Calculated properties

compound, symmetry, case, method, remark, substitution energy E_sub [eV]
La3Pd2NiSn3 intermetallic, "P31m, No. 157", "Ga dopant on a Sn site, 1 out of 9", N12, doubtful: it includes the strain energy of another functional's geometry, 0.44
magnesium nickel oxide Mg2NiO4, "Imma, No. 74", "Cu dopant on a Ni site, 1 out of 4", r2SCAN-L, doubtful: it includes the strain energy of another functional's geometry, 1.70
cinnabar-type HgTe, -, "Mg dopant on a Hg site, 1 out of 12", r2SCAN, -, -1.43
Sc2IrAl intermetallic, "Fm-3m, No. 225", "Y dopant on a Sc site, 1 out of 16", TPSS, doubtful: it includes the strain energy of another functional's geometry, 0.56
L12 Pd3Fe, "Pm-3m, No. 221", "As dopant on a Fe site, 1 out of 8", PBEsol, doubtful, -0.50
ordered Sn0.125Ge0.625Si0.25, "Amm2, No. 38", "C dopant on a Si site, 1 out of 8", OFR2, doubtful: it includes the strain energy of another functional's geometry, 2.00
palladium platinum antimonide PdPt2Sb2, "R-3m, No. 166", "In dopant on a Sb site, 1 out of 14", PBEsol, -, 0.32
ScCu3Ga2 intermetallic, "P6_3/mmc, No. 194", "Mn dopant on a Sc site, 1 out of 6", r2SCAN+rVV10, doubtful: it includes the strain energy of another functional's geometry, 1.57
delafossite LaCuO2, R-3m, "Ge substituting for Cu, 1 in 8", GAM, doubtful: it includes the strain energy of another functional's geometry, 0.70
HfCo2Al5 intermetallic, "I4/mmm, No. 139", "Mn dopant on a Co site, 1 out of 8", r2SCAN+rVV10, doubtful: it includes the strain energy of another functional's geometry, 0.54
2H-SiC, "P6_3mc, No. 186", "vanadium dopant on a Si site, 1 out of 18", PET-OMat-S (machine-learned potential), -, 1.91
HgCd3Se2Te2, "Cmm2, No. 35", "S dopant on a Te site, 1 out of 8", mBEEF, doubtful: it includes the strain energy of another functional's geometry, -0.21
CrFe4Ir intermetallic, "F-43m, No. 216", "Pt dopant on an Ir site, 1 out of 4", HSE06, -, -0.87
WCoPt2 intermetallic, "I4/mmm, No. 139", "Hf dopant on a W site, 1 out of 9", PBEsol, -, -2.55
titanium zinc nitride Ti2ZnN, "P6_3/mmc, No. 194", "C dopant on a N site, 1 out of 8", MACE-MPA-0 (machine-learned potential), -, 1.86
LaYCo2 intermetallic, "C2, No. 5", "Zn dopant on a Co site (site 1 of 2), 1 out of 14", r2SCAN, -, -0.64
orthorhombic CuGeO3, Pmma, "Te substituting for Cu, 1 in 8", r2SCAN+D3(BJ), not the ground state, 2.34
Rh3NiAl4 intermetallic, "P4/mmm, No. 123", "Ir dopant on a Rh site (14-fold site), 1 out of 12", r2SCAN+rVV10, -, 0.25
Ag7Al3 intermetallic, "Pm, No. 6", "Au dopant on an Ag site (site 3 of 7), 1 out of 28", r2SCAN, -, -0.34
ordered Cd0.5Zn0.5S, "I-4m2, No. 119", "Se dopant on a S site (next to 2 Cd and 2 Zn), 1 out of 16", HSE06, -, 0.17
A15 AuNb3, -, "Li dopant on a Nb site, 1 out of 24", PET-MAD-S 1.6 (machine-learned potential), -, 0.21
Au2Cu13, P-1, "Li substituting for Au, 1 in 4", PET-MAD-S 1.6 (machine-learned potential), -, -0.33
zinc oxide ZnO, "F-43m, No. 216", "Cd dopant on a Zn site, 1 out of 16", WC, doubtful: it includes the strain energy of another functional's geometry, 1.17
hafnium cobalt germanide HfCoGe2, "P4/nmm, No. 129", "Ti dopant on a Hf site, 1 out of 8", rev-vdW-DF2, doubtful: it includes the strain energy of another functional's geometry, 0.38
D0c AlPt3, -, "Au dopant on an Al site, 1 out of 8", PBEsol, -, 3.54
Ga4PAs2Sb, "P-4m2, No. 115", "S dopant on an As site, 1 out of 8", WC, doubtful: it includes the strain energy of another functional's geometry, 0.08
ordered Sn0.1875Si0.3125Ge0.5, "I-4, No. 82", "B dopant on a Si site (site 2 of 3), 1 out of 10", MACE-MPA-0 (machine-learned potential), -, 1.14
Cs2PtF4Cl2, I4/mmm, "Ba substituting for Cs, 1 in 8", LDA, doubtful: it includes the strain energy of another functional's geometry, -2.56
V3Mo5 intermetallic, "P4/mmm, No. 123", "W dopant on a vanadium site (site 1 of 2), 1 out of 12", r2SCAN, -, 0.24
TiIr2Al8 intermetallic, "Immm, No. 71", "Au dopant on an Ir site, 1 out of 6", HSE06, -, 1.69
Hf3GeO8, "I-42m, No. 121", "Si dopant on a Ge site, 1 out of 4", PBEsol, -, -2.97
Sc6GeSe2S3, "C2/m, No. 12", "Lu dopant on a Sc site (site 2 of 2), 1 out of 18", r2SCAN, -, 0.02